amorphous InGaZnO4 quenched at 3 K/ps, In atom (neighbours O at 2.09, 2.14, 2.15, 2.18 and 2.31 Å; nearest metal Ga at 3.06 Å; 2.05 Å from the defect) at an O vacancy (charge +1; the missing O was bonded to 2 In and 1 Zn; nearest metals In at 2.0 Å, In at 2.1 Å, Zn at 2.1 Å, Ga at 2.9 Å and Zn at 3.4 Å); LAK on r²SCAN geometries (remark: not checked against measurements; a learned potential made the glass; the isotropic part lacks core polarization; this form is never the stable one in HSE06); ¹¹⁵In isotropic hyperfine coupling constant: 870 MHz; weakest principal hyperfine coupling to the indium-115 nucleus: 835 MHz; principal value of A(¹¹⁵In) with the second-largest magnitude: 840 MHz; principal ¹¹⁵In hyperfine coupling constant of greatest magnitude: 934 MHz